{"formula": "an SnS-type monolayer of Si2SSe (Si and S above, Si and Se below)", "case": "in a form with no polar shift, on the polar form's lattice", "xc": "DFT (PBEsol)", "remark": "not checked against measurements; the gap closes away from the polar form, so it's sensitive to the k-mesh; the gap closes, so it's sensitive to the k-mesh", "E_tot w.r.t. the polar form [meV per 4-atom cell]": 412.12}
{"formula": "SnS-type single-layer SnGeSeTe (top sublayer Ge + Se, bottom sublayer Sn + Te)", "case": "polar displacement along the zigzag axis, polar-form lattice", "xc": "r2SCAN+rVV10", "remark": "not checked against measurements; the gap closes away from the polar form, so it's sensitive to the k-mesh", "E_tot w.r.t. the polar form [meV per 4-atom cell]": 340.57}
{"formula": "monolayer of SnS-type SnSiSe₂ whose upper sublayer holds Si and Se and whose lower sublayer holds Sn and Se", "case": "undisplaced configuration, polar-phase lattice constants", "xc": "HSE06 on r2SCAN+rVV10 geometries", "remark": "not checked against measurements", "E_tot w.r.t. the polar form [meV per 4-atom cell]": 735.69}
{"formula": "single-layer SnS sheet with the SnS-type lattice", "case": "at +4% biaxial strain, in a form that is relaxed from a start with the two planes slid opposite ways, and the metals close together between the chalcogens, on the polar form's lattice", "xc": "DFT (LDA)", "remark": "not checked against measurements", "E_tot w.r.t. the polar form [meV per 4-atom cell]": 384.00}
{"formula": "one monolayer of Pb₂SSe in the SnS structure type, oriented with Pb,S above and Pb,Se below", "case": "undisplaced configuration, lattice relaxed independently", "xc": "DFT (LDA)", "remark": "not checked against measurements; it has no polar well", "E_tot w.r.t. the polar form [meV per 4-atom cell]": 0.00}
{"formula": "SnS-type single-layer SnSiSSe (top sublayer Si + S, bottom sublayer Sn + Se)", "case": "in a form that is relaxed from a start with the two planes slid opposite ways, and the metals close together between the chalcogens, on the polar form's lattice", "xc": "DFT (r2SCAN)", "remark": "not checked against measurements; the gap closes away from the polar form, so it's sensitive to the k-mesh", "E_tot w.r.t. the polar form [meV per 4-atom cell]": -228.25}
{"formula": "SnS-type single-layer PbGeSSe (top sublayer Ge + S, bottom sublayer Pb + Se)", "case": "polar displacement along the zigzag axis, polar-form lattice", "xc": "DFT (LDA)", "remark": "not checked against measurements", "E_tot w.r.t. the polar form [meV per 4-atom cell]": 161.62}
{"formula": "SnS-type single-layer SiGeSeTe (top sublayer Si + Se, bottom sublayer Ge + Te)", "case": "undisplaced configuration, polar-phase lattice constants", "xc": "DFT (LDA)", "remark": "not checked against measurements; the gap closes away from the polar form, so it's sensitive to the k-mesh; the gap closes, so it's sensitive to the k-mesh", "E_tot w.r.t. the polar form [meV per 4-atom cell]": 112.56}
{"formula": "monolayer GeSe in the SnS structure", "case": "at -2% biaxial strain, in a form that is relaxed from a start with the two planes slid opposite ways, and the metals close together between the chalcogens, on the polar form's lattice", "xc": "DFT (r2SCAN)", "remark": "not checked against measurements; the gap closes away from the polar form, so it's sensitive to the k-mesh", "E_tot w.r.t. the polar form [meV per 4-atom cell]": -51.32}
{"formula": "monolayer GeS in the SnS structure", "case": "at -4% biaxial strain, in a form that is relaxed from a start with the two planes slid opposite ways, and the metals close together between the chalcogens, on the polar form's lattice", "xc": "r2SCAN+rVV10", "remark": "not checked against measurements; the gap closes away from the polar form, so it's sensitive to the k-mesh", "E_tot w.r.t. the polar form [meV per 4-atom cell]": 80.26}
{"formula": "one monolayer of Si₂STe in the SnS structure type, oriented with Si,S above and Si,Te below", "case": "diagonally displaced polar state, full cell relaxation", "xc": "DFT (LDA)", "remark": "not checked against measurements; the gap closes away from the polar form, so it's sensitive to the k-mesh; the gap closes, so it's sensitive to the k-mesh", "E_tot w.r.t. the polar form [meV per 4-atom cell]": 38.39}